Calculated properties

wurtzite GaN (P63mc), Be on Ga's site next to F on N's site, charge -1 / DFT-r2SCAN (remark: such values missed their lab check, which had only other elements) / initial-state Ga 2p binding-energy shift from the perfect crystal (one atom 2.7 Å from the defect's centre) 0.26 eV / initial-state Ga 2p binding-energy shift from the perfect crystal (mean over 2 atoms 2.9 Å from the defect's centre, the lower in value of 2 sorts there) -0.45 eV / initial-state Ga 2p binding-energy shift from the perfect crystal (mean over 2 atoms 2.9 Å from the defect's centre, the higher in value of 2 sorts there) -0.36 eV / initial-state Ga 2p binding-energy shift from the perfect crystal (one atom 3.1 Å from the defect's centre) -0.41 eV / initial-state Ga 2p binding-energy shift from the perfect crystal (mean over 2 atoms 3.5 Å from the defect's centre) -0.48 eV / initial-state Ga 2p binding-energy shift from the perfect crystal (mean over 2 atoms 3.6 Å from the defect's centre) -0.39 eV